Al2 P2 Sr1 [P63/mmc, hexagonal] was studied in PET-OMAD-S (machine-learned potential) (remark: without LO-TO splitting), where its highest phonon wavenumber at q = 0 (without LO–TO splitting) equals 413 cm^-1.
Within PBEsol, Al1 Ca2 Mg3 [R-3m, rhombohedral] is found to have a volume per atom of 26 Å^3/atom.
Within rMS-RPBEl, WHfTiO6 [P312] is found to have a near-Fermi-level density of states (DOS, window half-width ≈ 0.2 eV) of 0.304 states/eV per atom, a spin polarization near the Fermi level of 98.28 % and a maximum local spin moment of 1.123 μ_B.
Au1 Cd1 Ga1 Te3 [Cm, monoclinic] was studied in MACE-MPA-0 (machine-learned potential), where its formation enthalpy equals -0.3 eV atom⁻¹.